Computed values

- SrSn4Te5 (103) surface [Immm], half a plane of SrTe termination above SnTe: r²SCAN+rVV10 out-of-plane displacement of outer tellurium atoms (positive away from the slab centre) 0.01 angstrom, out-of-plane displacement of outer strontium atoms (positive away from the slab centre) -0.07 angstrom
- V5Ge3 (10-11) surface [P6_3/mcm], half a plane of V termination above Ge, V, VGe, V, Ge, 2 V and Ge: DFT (r2SCAN) out-of-plane displacement of outer vanadium atoms (positive away from the slab centre) -0.92 angstrom
- C15 MgCu2 (110) surface, half a plane of Cu termination above MgCu: DFT (r2SCAN) out-of-plane displacement of outer copper atoms (positive away from the slab centre) -0.19 angstrom
- CaGaN (001) surface [P4/nmm], Ca termination above N: DFT (r2SCAN) out-of-plane displacement of outer calcium atoms (positive away from the slab centre) -0.01 angstrom
- LaIrO3 (010) surface [Pnma], half a plane of Ir termination above O: DFT (r2SCAN) out-of-plane displacement of outer iridium atoms (positive away from the slab centre) -0.30 angstrom
- YScAl4 [F-43m], (110) surface, ending in half a plane of Al over YScAl2: DFT (r2SCAN) out-of-plane displacement of outer aluminum atoms (positive away from the slab centre) -0.15 angstrom
- MnFeGa [Pnma], (001) surface, ending in Mn over Ga: DFT (r2SCAN) out-of-plane displacement of outer manganese atoms (positive away from the slab centre) 0.04 angstrom
- YAl3C3 (10-10) surface [P6_3/mmc], Al2C (out of Al3C3) termination above AlC2 (out of Al3C3) and 2 Y: DFT (r2SCAN) out-of-plane displacement of outer aluminum atoms (positive away from the slab centre) -0.31 angstrom, out-of-plane displacement of outer carbon atoms (positive away from the slab centre) -0.14 angstrom
- ilmenite cadmium metastannate (0001) surface [R-3], Cd termination above 3 O: DFT (r2SCAN) out-of-plane displacement of outer cadmium atoms (positive away from the slab centre) -0.49 angstrom
- monoclinic cobalt monogermanide (31-2) surface [C2/m], Ge termination above CoGe: DFT (r2SCAN) out-of-plane displacement of outer germanium atoms (positive away from the slab centre) 0.11 angstrom
- ScAu4 [I4/m], (101) surface, ending in Au over Au and Sc: DFT (r2SCAN) out-of-plane displacement of outer gold atoms (positive away from the slab centre) -0.08 angstrom
- ZrTiAs (101) surface [I4/mmm], half a plane of Ti termination above Zr: DFT (r2SCAN) out-of-plane displacement of outer titanium atoms (positive away from the slab centre) -0.11 angstrom